DFT results

InSn2 (space group I4/mmm), (001) surface, 22.1 Å film by WC -> specific surface energy 0.51 J/m^2